Simulation summary

Q: What does r²SCAN give for Hf occupying one In site near the interface between (001)-oriented bixbyite In2O3 and an amorphous Al2O3 overlayer (3.7 Å into the bixbyite In2O3 from interface 1) (remark: one site in one model; shallow levels aren't counted)?
A: The q (stable for all EF in the bixbyite In2O3 gap) is 1 e.